DFT results

1. Ba1 O6 Si1 Te1 (P312): r²SCAN+rVV10 formation energy -2.36 eV/atom
2. dysprosium indium telluride (Dy<sub>2</sub>InTe) (P4/mmm), nonmagnetic calculation: DFT-r2SCAN formation energy -0.98 eV/atom
3. thallium mercury selenide (TlHgSe) (P2<sub>1</sub>/c): DFT-r2SCAN formation energy -0.26 eV/atom
4. copper iron oxide (CuFeO<sub>3</sub>) (P-1): r²SCAN+U+rVV10 formation energy -1.09 eV/atom
5. Ca2BeN2 (I4/mmm): DFT-r2SCAN formation energy -1.16 eV/atom
6. Cr4ZnGaC2 (P-6m2): r²SCAN+rVV10 formation energy -0.05 eV/atom
7. α-dicobalt silicide: DFT-r2SCAN formation energy -0.31 eV/atom [observed: formation enthalpy = -117.2 kJ/mol (298 K)]
8. Ag16 C1 Ge7 O24 (P1): DFT-HSE06 formation energy -0.84 eV/atom
9. lead cadmium tin telluride (Pb<sub>7</sub>CdSn<sub>8</sub>Te<sub>16</sub>) (Cm), nonmagnetic calculation: HSEsol formation energy -0.35 eV/atom
10. As4 Te4 (P2<sub>1</sub>/c): r²SCAN+rVV10 formation energy 0.05 eV/atom
11. strontium silver germanide (SrAgGe<sub>2</sub>) (Cmcm): DFT-r2SCAN formation energy -0.38 eV/atom
12. strontium nickel oxide (SrNi<sub>4</sub>O<sub>8</sub>) (R-3m): DFT-r2SCAN formation energy -1.38 eV/atom